| crystal | system | theory | remark | result |
|---|---|---|---|---|
| adlayer of NH₂ on the Al-terminated (110) surface of D0₂₃-type ZrAl₃ | slab cell with a surface area of 1.47 nm² | r2SCAN+rVV10//rev-vdW-DF2 | not checked against measurements; the surface itself rearranges; may be far too high, as forms that rebuild the surface were set aside | average formation energy per adsorbate at a coverage of 12.2 nm⁻², relative to gas-phase NH₃ and H₂ -0.70 eV; average formation energy per adsorbate at a coverage of 14.3 nm⁻², relative to gas-phase NH₃ and H₂ -0.60 eV; average formation energy per adsorbate at a coverage of 16.3 nm⁻², relative to gas-phase NH₃ and H₂ -0.30 eV |
| adlayer of CuCp on Al/Cu-terminated η2-CuAl(001) (axes b < c < a) | slab cell with a surface area of 1.48 nm² | RPBE//rev-vdW-DF2 | not checked against measurements | E_f per adsorbate at 0.7 nm⁻² (average, referenced to Cu(s), CH₄(g) and H₂(g)) 6.41 eV; E_f per adsorbate at 1.4 nm⁻² (average, referenced to Cu(s), CH₄(g) and H₂(g)) 6.51 eV; E_f per adsorbate at 2.0 nm⁻² (average, referenced to Cu(s), CH₄(g) and H₂(g)) 6.47 eV; E_f per adsorbate at 2.7 nm⁻² (average, referenced to Cu(s), CH₄(g) and H₂(g)) 6.59 eV; E_f per adsorbate at 3.4 nm⁻² (average, referenced to Cu(s), CH₄(g) and H₂(g)) 6.85 eV; E_f per adsorbate at 4.1 nm⁻² (average, referenced to Cu(s), CH₄(g) and H₂(g)) 7.04 eV |
| adsorbate layer of NH₂ on Ni₂Al₃(101̄1) with Al termination | slab cell with a surface area of 1.21 nm² | optB88-vdW//rev-vdW-DF2 | not checked against measurements | average formation energy per adsorbate at a coverage of 0.8 nm⁻², relative to gas-phase NH₃ and H₂ -1.70 eV; average formation energy per adsorbate at a coverage of 4.1 nm⁻², relative to gas-phase NH₃ and H₂ -1.43 eV; average formation energy per adsorbate at a coverage of 5.8 nm⁻², relative to gas-phase NH₃ and H₂ -1.27 eV; average formation energy per adsorbate at a coverage of 8.3 nm⁻², relative to gas-phase NH₃ and H₂ -1.16 eV; average formation energy per adsorbate at a coverage of 9.9 nm⁻², relative to gas-phase NH₃ and H₂ -1.08 eV |